[rVV10] orthorhombic Al3 Ni2 U1 (#65), neutral aluminum-site vacancy (VAl) (site 1 of 2), supercell of 36 atoms: density of states within about 0.4 eV of the Fermi energy = 0.996 states/eV per atom, net spin magnetization integrated over the cell = 0.000 μB, largest on-site spin moment = 1.622 μB
[HSE06] cubic Co3 Rh1 (#221), rhodium-site gold (AuRh), 1/8 substitution: density of states within about 0.4 eV of the Fermi energy = 0.393 states/eV per atom, spin polarisation in the vicinity of the Fermi level = -60.14 %, largest on-site spin moment = 2.175 μB
[HSE06] triclinic Ag4 Al7 Ca3 (#2), neutral oxygen interstitial (O_i), supercell of 28 atoms: density of states within about 0.4 eV of the Fermi energy = 0.302 states/eV per atom
[r²SCAN+D3(BJ)] rhombohedral C4 Hf2 Ti1 W1 (#160), carbon-site selenium (SeC) (next to 3 Hf and 3 W), 1/16 substitution: density of states within about 0.4 eV of the Fermi energy = 0.211 states/eV per atom